DFT results

AlN, (101̄0)-oriented surface, 16.3 Å thick by BLYP → electron affinity 2.34 eV [experimental value: AlN (wurtzite, P63mc): electron affinity 1.9 eV (298 K)]
Bi₅SbSeTe₈ (Cm, monoclinic), 2D slab, 1L by rev-vdW-DF2 → electron affinity 4.39 eV
In₂GaSe₃ (Cm, monoclinic), 2D slab, 2-layer stack by HSE06@PBE (remark: doubtful) → electron affinity 4.18 eV
cubic diamond (C), (110)-oriented surface, slab thickness 20.1 Å, H-passivated by PBEsol → electron affinity 0.96 eV
corundum-type Ga₂O₃, (0001)-oriented surface, 4.5 Å thick by r2SCAN → electron affinity 3.44 eV [experimental value: Ga2O3 (C2/m): electron affinity 4 eV]
GeSb2Se4, sheet by vdW-DF2 (remark: doubtful) → electron affinity 4.82 eV
BiI₃ (P3̄1m, trigonal), 2D slab, 2-layer stack by SCAN → electron affinity 4.07 eV
MoSeTe (Pm, monoclinic), 2D slab, 2-layer stack by PBE+D3(BJ) (remark: doubtful) → electron affinity 3.88 eV
BiSbSe₃ (R3m, rhombohedral), 2D slab, 3-layer stack by rev-vdW-DF2 (remark: doubtful) → electron affinity 5.27 eV
Sb2STe2, sheet by r2SCAN → electron affinity 4.38 eV
WMoS4 (Cm), sheet, 2 layers by LDA (remark: doubtful) → electron affinity 4.45 eV
alpha-cristobalite SiO₂, (001)-oriented surface, 7.0 Å thick by HSE06 → electron affinity 4.09 eV [experimental value: SiO2 (amorphous): electron affinity 0.9 eV (298 K)]
scheelite-type LuVO₄, (001)-oriented surface, 8.2 Å thick by PBEsol → electron affinity 4.88 eV
beta-Y₂Si₂O₇, (110)-oriented surface, 5.4 Å thick by HSE06@PBE → electron affinity 2.07 eV
LiSbSe2 (Cm), (010) surface, 8.6 Å film by HSE06@PBE → electron affinity 4.40 eV
ZrSnN2Cl2 (C2/m), sheet, 2 layers by HSE06@PBE → electron affinity 5.26 eV
3R-MoS2 (R3m), sheet, 2 layers by r2SCAN+D3(BJ) (remark: doubtful) → electron affinity 4.34 eV [experimental value: MoS2 (P63/mmc): electron affinity 4 eV]
AlP, (110) film, about 10 Å thick, with As for the outermost P by HSE06@PBE → electron affinity 4.42 eV
ordered Si₀.₅Ge₀.₂₅Sn₀.₂₅ (P3m1, trigonal), (112̄0)-oriented surface, slab thickness 8.1 Å, H-passivated by PBE → electron affinity 3.27 eV
MnZnSe₂ (P3m1, trigonal), (112̄0)-oriented surface, 8.1 Å thick by PBEsol → electron affinity 4.49 eV
Na₃PS₄ (I4̄3m, cubic), (001)-oriented surface, 17.3 Å thick by HSE06@PBE → electron affinity 2.99 eV
ordered InCl₀.₅Br₀.₅ (Amm2, orthorhombic), 2D slab, 3-layer stack by vdW-DF-cx (remark: doubtful) → electron affinity 3.11 eV
ordered Mg₀.₂₅Zn₀.₇₅S₀.₅Se₀.₅ (P3m1, trigonal), (112̄0)-oriented surface, 8.0 Å thick by PW91 → electron affinity 3.74 eV
In2Ga4Se3S3 (Cm), sheet, 2 layers by r2SCAN+D3(BJ) (remark: doubtful) → electron affinity 4.14 eV